Simulation summary

Nb4B2SnTe (P-6m2) by r2SCAN+SOC → density of states within about 0.2 eV of the Fermi level 0.378 states/eV per atom
Cu2PSe4 (I-42m) by r2SCAN → density of states within about 0.2 eV of the Fermi level 0.842 states/eV per atom
ordered GaAs0.25Sb0.75 (P3m1) by LAK → density of states within about 0.2 eV of the Fermi level 0.018 states/eV per atom
intermetallic Mg2PtRhCu4 (I4/mmm) by WC → density of states within about 0.2 eV of the Fermi level 0.302 states/eV per atom
intermetallic MgPd2Al (Fm-3m) by WC → density of states within about 0.2 eV of the Fermi level 0.369 states/eV per atom
intermetallic SnBi3 (Pmm2) by vdW-DF3-opt2 → density of states within about 0.2 eV of the Fermi level 0.644 states/eV per atom
In2B3As4Sb (Cm) by PBEsol → density of states within about 0.2 eV of the Fermi level 0.094 states/eV per atom
beryllium lead tin telluride (BePb2SnTe4) (P2/m) by AM05 → density of states within about 0.2 eV of the Fermi level 0.080 states/eV per atom
intermetallic Ni3Zn3Ga (R-3m) by r2SCAN+rVV10 (remark: doubtful) → density of states within about 0.2 eV of the Fermi level 0.326 states/eV per atom
palladium gallium oxide (PdGaO2) (R-3m) by r2SCAN+rVV10 → density of states within about 0.2 eV of the Fermi level 0.110 states/eV per atom, Drude plasma energy (mean over directions) 3.941 eV, Drude plasma energy (in the basal plane) 4.767 eV, Drude plasma energy (along c) 1.069 eV, resistivity times mean free path, ρλ (mean over directions) 24.38 10⁻¹⁶ Ω m², resistivity times mean free path, ρλ (in the basal plane) 16.66 10⁻¹⁶ Ω m²
intermetallic ZrPd3 (Pm-3m) by LDA → density of states within about 0.2 eV of the Fermi level 0.422 states/eV per atom, mean Fermi velocity 2.484 10⁵ m/s
intermetallic AgLa (Pm-3m) by r2SCAN-L → density of states within about 0.2 eV of the Fermi level 1.039 states/eV per atom, mean Fermi velocity 4.486 10⁵ m/s